Computed values

formula	symmetry	theory	remark	formation energy [eV/atom]	expt.
SrIn4AgPd2	Immm	optB86b-vdW	doubtful: it includes the strain energy of another functional's geometry	-0.45	-
ordered BaAgAs0.5Sb0.5	P-6m2	r2SCAN	-	-0.93	-
LaCuP	P63/mmc	TM	-	-1.04	-
CdAu2I4	I-42m	LDA+SOC	-	-0.41	-
ordered Sr0.5Ca0.5AgGa	P-3m1	HSE06	-	-0.35	-
L12 Pt3Hf	Pm-3m	PBEsol	-	-1.09	Pt3Hf (P63/mmc): formation enthalpy -513 kJ/mol (298 K)
Pb2BaO3	Immm	r²SCAN+rVV10	-	-1.67	-
ordered CdSn0.5Si0.5Bi2	I-4	PBEsol	-	0.18	-
CaMgSi2Al	I-4m2	LDA	doubtful: it includes the strain energy of another functional's geometry	-0.31	-
L12 tantalum trialuminide	-	HSE06	-	-0.18	TaAl3 (I4/mmm): formation enthalpy -26.1 kcal/mol (298 K)
SrZnO2	Cmcm	RPA@r²SCAN	-	-2.38	-
Cu4PdSb	F-43m	r²SCAN-L	-	0.00	-